Simulation summary

* AgPt<sub>3</sub>Y<sub>4</sub> [No. 166]: r2SCAN minimum yttrium–platinum bond distance d<sub>min</sub> 2.97 Å, minimum yttrium–silver bond distance d<sub>min</sub> 3.07 Å
* GaZn<sub>2</sub>PtBa [No. 44]: r2SCAN minimum platinum–gallium bond distance d<sub>min</sub> 2.55 Å, minimum platinum–zinc bond distance d<sub>min</sub> 2.61 Å, minimum barium–zinc bond distance d<sub>min</sub> 3.41 Å
* SnIn<sub>2</sub>Pd<sub>2</sub>RhLa<sub>3</sub> [No. 38]: r2SCAN minimum rhodium–tin bond distance d<sub>min</sub> 2.78 Å, minimum rhodium–indium bond distance d<sub>min</sub> 2.84 Å, minimum palladium–tin bond distance d<sub>min</sub> 2.93 Å, minimum lanthanum–rhodium bond distance d<sub>min</sub> 3.07 Å, minimum lanthanum–palladium bond distance d<sub>min</sub> 3.13 Å
* Na3HBrCl [P21/m]: r2SCAN+rVV10 minimum sodium–hydrogen bond distance d<sub>min</sub> 2.15 Å, minimum sodium–chlorine bond distance d<sub>min</sub> 2.71 Å, minimum sodium–bromine bond distance d<sub>min</sub> 2.91 Å
* Mn<sub>2</sub>SrTlBr<sub>8</sub> [No. 147]: r2SCAN+U+rVV10 minimum manganese–bromine bond distance d<sub>min</sub> 2.44 Å, minimum strontium–bromine bond distance d<sub>min</sub> 3.01 Å, minimum thallium–bromine bond distance d<sub>min</sub> 3.86 Å
* RhCrTa<sub>6</sub> [No. 139]: r2SCAN minimum tantalum–chromium bond distance d<sub>min</sub> 2.74 Å, minimum tantalum–rhodium bond distance d<sub>min</sub> 2.74 Å, first-neighbor distance r(Ta–Ta) 2.81 Å
* Pt<sub>5</sub>Rh<sub>3</sub> [No. 119]: r2SCAN minimum rhodium–platinum bond distance d<sub>min</sub> 2.72 Å, first-neighbor distance r(Rh–Rh) 2.72 Å, first-neighbor distance r(Pt–Pt) 2.74 Å
* NpLiRbCl<sub>6</sub> [No. 163]: r2SCAN+rVV10 minimum lithium–chlorine bond distance d<sub>min</sub> 2.57 Å, minimum neptunium–chlorine bond distance d<sub>min</sub> 2.61 Å, minimum rubidium–chlorine bond distance d<sub>min</sub> 3.24 Å
* Rh<sub>3</sub>Zr<sub>2</sub>Mg [No. 123]: r2SCAN minimum zirconium–rhodium bond distance d<sub>min</sub> 2.74 Å, minimum magnesium–rhodium bond distance d<sub>min</sub> 2.82 Å
* Ca3Au8Sn3 [C2/m]: r2SCAN minimum gold–tin bond distance d<sub>min</sub> 2.65 Å, first-neighbor distance r(Au–Au) 2.75 Å, minimum calcium–gold bond distance d<sub>min</sub> 3.15 Å
* Na2MnAlS4 [I-4]: r2SCAN minimum aluminum–sulfur bond distance d<sub>min</sub> 2.26 Å, minimum manganese–sulfur bond distance d<sub>min</sub> 2.29 Å, minimum sodium–sulfur bond distance d<sub>min</sub> 2.74 Å
* Mn<sub>4</sub>MgSi<sub>8</sub>O<sub>22</sub> [No. 2]: r2SCAN+U minimum silicon–oxygen bond distance d<sub>min</sub> 1.57 Å, minimum manganese–oxygen bond distance d<sub>min</sub> 1.88 Å, minimum magnesium–oxygen bond distance d<sub>min</sub> 1.96 Å
* Cs2Np2O7 [C2/m]: r2SCAN+U minimum neptunium–oxygen bond distance d<sub>min</sub> 1.82 Å, minimum cesium–oxygen bond distance d<sub>min</sub> 2.94 Å
* Li2Sr2Nb4O13 [I4/mmm]: r2SCAN minimum niobium–oxygen bond distance d<sub>min</sub> 1.87 Å, minimum lithium–oxygen bond distance d<sub>min</sub> 2.05 Å, minimum strontium–oxygen bond distance d<sub>min</sub> 2.70 Å
* RuMnHf<sub>2</sub> [No. 123]: r2SCAN minimum hafnium–ruthenium bond distance d<sub>min</sub> 2.79 Å, minimum hafnium–manganese bond distance d<sub>min</sub> 2.83 Å
* IrSc<sub>7</sub>Br<sub>12</sub> [No. 148]: r2SCAN+rVV10 minimum scandium–iridium bond distance d<sub>min</sub> 2.51 Å, minimum scandium–bromine bond distance d<sub>min</sub> 2.67 Å
* NpPt<sub>3</sub>Rb<sub>2</sub>S<sub>6</sub> [No. 69]: r2SCAN+rVV10 minimum platinum–sulfur bond distance d<sub>min</sub> 2.35 Å, minimum neptunium–sulfur bond distance d<sub>min</sub> 2.72 Å, minimum rubidium–sulfur bond distance d<sub>min</sub> 3.23 Å
* Ga<sub>2</sub>Ru<sub>3</sub>Sc<sub>3</sub>B [No. 189]: r2SCAN minimum ruthenium–boron bond distance d<sub>min</sub> 2.31 Å, minimum scandium–boron bond distance d<sub>min</sub> 2.54 Å, minimum ruthenium–gallium bond distance d<sub>min</sub> 2.71 Å
* YbBaI<sub>4</sub> [No. 10]: r2SCAN+rVV10 minimum ytterbium–iodine bond distance d<sub>min</sub> 3.10 Å, minimum barium–iodine bond distance d<sub>min</sub> 3.40 Å
* C<sub>3</sub>H<sub>6</sub>Cl<sub>9</sub>N<sub>7</sub>OP<sub>6</sub> [No. 2]: r2SCAN+rVV10 minimum carbon–hydrogen bond distance d<sub>min</sub> 1.09 Å, minimum carbon–oxygen bond distance d<sub>min</sub> 1.46 Å, minimum carbon–nitrogen bond distance d<sub>min</sub> 1.50 Å, minimum phosphorus–nitrogen bond distance d<sub>min</sub> 1.57 Å, minimum phosphorus–oxygen bond distance d<sub>min</sub> 1.57 Å, minimum phosphorus–chlorine bond distance d<sub>min</sub> 1.98 Å
* Mn<sub>2</sub>ZnBr<sub>6</sub> [No. 15]: r2SCAN+U+rVV10 minimum zinc–bromine bond distance d<sub>min</sub> 2.42 Å, minimum manganese–bromine bond distance d<sub>min</sub> 2.55 Å
* ordered Ca<sub>4</sub>As<sub>0.5</sub>P<sub>2.5</sub> [No. 82]: r2SCAN minimum calcium–phosphorus bond distance d<sub>min</sub> 2.88 Å, minimum calcium–arsenic bond distance d<sub>min</sub> 2.94 Å
* La4CoSn [C2/m]: r2SCAN first-neighbor distance r(Co–Co) 2.51 Å, minimum lanthanum–cobalt bond distance d<sub>min</sub> 2.52 Å, minimum lanthanum–tin bond distance d<sub>min</sub> 3.53 Å
* Al<sub>2</sub>In<sub>5</sub>Zr<sub>4</sub> [No. 10]: r2SCAN first-neighbor distance r(Al–Al) 2.62 Å, minimum indium–aluminum bond distance d<sub>min</sub> 2.83 Å, minimum zirconium–aluminum bond distance d<sub>min</sub> 2.93 Å, first-neighbor distance r(In–In) 2.96 Å
* Mn<sub>3</sub>Cu<sub>3</sub>S<sub>8</sub> [No. 166]: r2SCAN minimum copper–sulfur bond distance d<sub>min</sub> 2.25 Å, minimum manganese–sulfur bond distance d<sub>min</sub> 2.36 Å
* Y<sub>4</sub>SrSi<sub>3</sub>O<sub>13</sub> [No. 173]: r2SCAN minimum silicon–oxygen bond distance d<sub>min</sub> 1.61 Å, minimum yttrium–oxygen bond distance d<sub>min</sub> 2.20 Å, minimum strontium–oxygen bond distance d<sub>min</sub> 2.50 Å
* MnBrCl<sub>2</sub> [No. 12]: r2SCAN+U+rVV10 minimum manganese–chlorine bond distance d<sub>min</sub> 2.28 Å, minimum manganese–bromine bond distance d<sub>min</sub> 2.49 Å
* FrScO2 [Pna21]: r2SCAN minimum scandium–oxygen bond distance d<sub>min</sub> 1.98 Å, minimum francium–oxygen bond distance d<sub>min</sub> 3.15 Å
* CsSbTeO6 [Imma]: r2SCAN minimum tellurium–oxygen bond distance d<sub>min</sub> 1.91 Å, minimum antimony–oxygen bond distance d<sub>min</sub> 1.95 Å, minimum cesium–oxygen bond distance d<sub>min</sub> 3.09 Å
* MoSrCsF<sub>6</sub> [No. 74]: r2SCAN+U minimum molybdenum–fluorine bond distance d<sub>min</sub> 2.05 Å, minimum strontium–fluorine bond distance d<sub>min</sub> 2.37 Å, minimum cesium–fluorine bond distance d<sub>min</sub> 3.09 Å
* C12H14FeN2O2S2 [P-1]: r2SCAN+rVV10 minimum hydrogen–carbon bond distance d<sub>min</sub> 1.08 Å, minimum carbon–oxygen bond distance d<sub>min</sub> 1.15 Å, minimum nitrogen–carbon bond distance d<sub>min</sub> 1.34 Å, minimum iron–carbon bond distance d<sub>min</sub> 1.74 Å, minimum carbon–sulfur bond distance d<sub>min</sub> 1.82 Å
* Ag<sub>3</sub>AlF<sub>6</sub> (silver hexafluoroaluminate) [No. 225]: r2SCAN minimum aluminum–fluorine bond distance d<sub>min</sub> 1.79 Å, minimum silver–fluorine bond distance d<sub>min</sub> 2.32 Å